{"formula": "MoCl5(ads) → MoCl4(ads) + Cl(ads) on Mo(321) at a H precoverage of 10.8 nm⁻²", "case": "1.11 nm² cell", "xc": "harmonic transition-state theory on optB88-vdW//rev-vdW-DF2", "remark": "the same calculation in rev-vdW-DF2 missed its lab check on clean surfaces' barriers; it may split as it lands; the saddle has no imaginary mode on a rigid slab; the layer rearranges into a higher form than its reference, and a lower one may exist; may be too fast, as any rise to the separated fragments isn't counted; further bonds break past the saddle", "log10 of the forward rate constant in s⁻¹ (200 °C)": 9.8, "log10 of the forward rate constant in s⁻¹ (300 °C)": 10.3, "log10 of the forward rate constant in s⁻¹ (400 °C)": 10.6}
{"formula": "dissociation of adsorbed SiCl into adsorbed Cl and Si on Rh(100)", "xc": "harmonic transition-state theory on RPBE//rev-vdW-DF2", "log10 of the forward rate constant in s⁻¹ (200 °C)": 2.1, "log10 of the forward rate constant in s⁻¹ (300 °C)": 3.9, "log10 of the forward rate constant in s⁻¹ (400 °C)": 5.2, "log10 of the backward rate constant in s⁻¹ (300 °C, per site at unit coverages)": 5.8}
{"formula": "the reaction AlH(hfac)* → Al(hfac)* + H* on Ir(111)", "case": "hfac: hexafluoroacetylacetonate", "xc": "harmonic transition-state theory on rev-vdW-DF2", "remark": "this method missed its lab check on barriers; a bond is so stretched that an adsorbate may be little more than its pieces; no saddle was found on the path", "log10 of the forward rate constant in s⁻¹ (200 °C)": 12.2, "log10 of the forward rate constant in s⁻¹ (300 °C)": 12.5, "log10 of the forward rate constant in s⁻¹ (400 °C)": 12.7}
{"formula": "elementary step CH2CH* + * → C2H2* + H* on NiAl(100) with Al termination", "xc": "harmonic transition-state theory on optB88-vdW//rev-vdW-DF2", "remark": "the same calculation in rev-vdW-DF2 missed its lab check on barriers", "log10 of the forward rate constant in s⁻¹ (200 °C)": 8.4, "log10 of the forward rate constant in s⁻¹ (300 °C)": 9.2, "log10 of the forward rate constant in s⁻¹ (400 °C)": 9.8, "log10 of the backward rate constant in s⁻¹ (300 °C, per site at unit coverages)": 4.9}
{"formula": "surface step chd* → cyclo[CH2CHCHCHCHCH]* + H* on the Ru(0001) surface carrying 5.9 preadsorbed CH3 per nm²", "case": "1.02 nm² cell, chd: 1,3-cyclohexadiene", "xc": "harmonic transition-state theory on optB88-vdW//rev-vdW-DF2", "remark": "the same calculation in rev-vdW-DF2 missed its lab check on clean surfaces' barriers; may be too fast, as any rise to the separated fragments isn't counted", "log10 of the forward rate constant in s⁻¹ (200 °C)": 10.4, "log10 of the forward rate constant in s⁻¹ (300 °C)": 10.9, "log10 of the forward rate constant in s⁻¹ (400 °C)": 11.3}
{"formula": "adsorbed Al(CH3)Cl2 → adsorbed Al(CH3)Cl + adsorbed Cl on θ-CuAl2(101) with Al/Cu termination", "xc": "harmonic transition-state theory on RPBE//rev-vdW-DF2", "log10 of the forward rate constant in s⁻¹ (200 °C)": 13.0, "log10 of the forward rate constant in s⁻¹ (300 °C)": 13.1, "log10 of the forward rate constant in s⁻¹ (400 °C)": 13.1, "log10 of the backward rate constant in s⁻¹ (300 °C, per site at unit coverages)": 12.4, "log10 of the reaction probability per collision from the gas (300 °C)": -0.1}
{"formula": "the reaction Al(CH3)3* + PtF6* → Al(CH3)3F* + PtF5* on Pt(111)", "xc": "harmonic transition-state theory on RPBE//rev-vdW-DF2", "remark": "a bond is so stretched that an adsorbate may be little more than its pieces; only an estimate, as no saddle converged", "log10 of the forward rate constant in s⁻¹ (200 °C, per site at unit coverages)": 12.6, "log10 of the forward rate constant in s⁻¹ (300 °C, per site at unit coverages)": 12.6, "log10 of the forward rate constant in s⁻¹ (400 °C, per site at unit coverages)": 12.5, "log10 of the backward rate constant in s⁻¹ (300 °C, per site at unit coverages)": 0.1}
{"formula": "the reaction SiH3Cl* → SiH2Cl* + H* on Si-terminated C54-TiSi2(111) precovered with 1.7 C6H6 per nm²", "case": "1.82 nm² cell", "xc": "harmonic transition-state theory on RPBE//rev-vdW-DF2", "remark": "a pose with a barely broken bond is lower; an adsorbed state may be short-lived; the reactant is unbound in this method, so this means little", "log10 of the forward rate constant in s⁻¹ (200 °C)": 12.0, "log10 of the forward rate constant in s⁻¹ (300 °C)": 12.1, "log10 of the forward rate constant in s⁻¹ (400 °C)": 12.2}
{"formula": "NiCl2* dissociation to NiCl* + Cl* over Si-precovered, Si-terminated NiSi2(111) (15.6 adatoms/nm²)", "case": "1.15 nm² cell", "xc": "harmonic transition-state theory on optB88-vdW//rev-vdW-DF2", "remark": "the same calculation in rev-vdW-DF2 missed its lab check on clean surfaces' barriers; an adsorbed state may be short-lived; it may split as it lands", "log10 of the forward rate constant in s⁻¹ (200 °C)": 12.1, "log10 of the forward rate constant in s⁻¹ (300 °C)": 12.1, "log10 of the forward rate constant in s⁻¹ (400 °C)": 12.2}
{"formula": "the reaction Ru(dmbd)(CO)3* → Ru(dmbd)(CO)2* + CO* on Al-terminated RuAl(100) precovered with 14.9 Al per nm²", "case": "1.61 nm² cell, dmbd: 2,3-dimethylbutadiene", "xc": "harmonic transition-state theory on RPBE//rev-vdW-DF2", "remark": "the surface itself rearranges; an adsorbed state may be short-lived; the saddle has no imaginary mode on a rigid slab; the layer is metastable; the saddle is mainly another motion than the bond's breaking; may be too fast, as any rise to the separated fragments isn't counted; the reactant is unbound in this method, so this means little", "log10 of the forward rate constant in s⁻¹ (200 °C)": 7.0, "log10 of the forward rate constant in s⁻¹ (300 °C)": 8.0, "log10 of the forward rate constant in s⁻¹ (400 °C)": 8.7}
{"formula": "reaction Al(CH3CH(CH2)CH3)2* + Ti(N(CH3)2)2Cl2* → Al(CH3CH(CH2)CH3)2Cl* + Ti(N(CH3)2)2Cl* on Al-terminated Al3Ti(110)", "xc": "harmonic transition-state theory on rev-vdW-DF2", "remark": "this method missed its lab check on barriers; close to its periodic image, so may depend on the cell's size; only an estimate, as no saddle converged", "log10 of the forward rate constant in s⁻¹ (200 °C, per site at unit coverages)": 5.2, "log10 of the forward rate constant in s⁻¹ (300 °C, per site at unit coverages)": 6.6, "log10 of the forward rate constant in s⁻¹ (400 °C, per site at unit coverages)": 7.5, "log10 of the backward rate constant in s⁻¹ (300 °C, per site at unit coverages)": 6.0}